Experiment gives FeTiO3 (R-3) a bulk modulus of 170 GPa (ilmenite). When ilmenite iron(II) titanate (#148) is calculated with r2SCAN, the compression modulus is 200 GPa.

When hexagonal PdOs4Re3 (#187) (without spin polarization) is calculated with r2SCAN, the compression modulus is 386 GPa.

We ran r2SCAN on orthorhombic ZnRh3Sr2P4 (#21) and found that its compression modulus is 79 GPa.

We ran r2SCAN+U on rhombohedral Ti2NiMgO6 (#146) and found that its compression modulus is 190 GPa.

We ran r2SCAN on trigonal Mg2YF7 (#162) and found that its compression modulus is 108 GPa.

We ran r2SCAN on TaReOsSi (F-43m) and found that its compression modulus is 306 GPa.

When monoclinic VTl2CsO4 (#11) is calculated with r2SCAN+rVV10, the compression modulus is 23 GPa.

We ran r2SCAN on hexagonal PdHfGe (#189) and found that its compression modulus is 165 GPa.

We ran r2SCAN+rVV10 on tetragonal TaHfScO6 (#102) and found that its compression modulus is 223 GPa.

We ran r2SCAN+rVV10 on Ga(SO4)F (C2/c) and found that its compression modulus is 87 GPa.

When cubic Pd2MnZr (#225) is calculated with r2SCAN, the compression modulus is 144 GPa.

We ran r2SCAN on NaLiTa2O6 (P-31m) and found that its compression modulus is 64 GPa.

When anti-post-perovskite V3PN is calculated with PBE, the compression modulus is 231 GPa.

When tetragonal Ta2SrCs2O7 (#139) is calculated with r2SCAN, the compression modulus is 69 GPa.

When monoclinic InKP (#12) is calculated with r2SCAN+rVV10, the compression modulus is 34 GPa.

We ran r2SCAN+rVV10 on vacancy-ordered double perovskite HfRb2I6 and found that its compression modulus is 15 GPa.